Simulation summary

According to DFT-r2SCAN, Ti2IrNiCu2Al2 in P-4m2 has a room-temperature resistivity of 59 μΩ-cm.
At the DFT-PBEsol level, Mo3 Nb1 Ta1 W1 in Pm, #6 (in the TaNbWRu3 lattice) shows a room-temperature resistivity of 5 μΩ-cm.
At the DFT-PBEsol level, Ti4C3 in R3m (remark: doubtful) shows a room-temperature resistivity of 93 μΩ-cm.
At the DFT-r2SCAN level, Cu1 Ni4 Zn5 in P4/mmm, #123 shows a room-temperature resistivity of 5 μΩ-cm.
At the DFT-r2SCAN level, Nb1 Rh2 Zn1 in I4/mmm, #139 shows a room-temperature resistivity of 14 μΩ-cm.
At the DFT-PBEsol level, Co2 Hf1 Si2 in I4/mmm, #139 shows a room-temperature resistivity of 12 μΩ-cm.
According to DFT-PBEsol, Cu1 Mg2 Zr1 in I4/mmm, #139 has a room-temperature resistivity of 36 μΩ-cm.
At the DFT-r2SCAN level, Be5 Zr1 in P6/mmm, #191 shows a room-temperature resistivity of 31 μΩ-cm.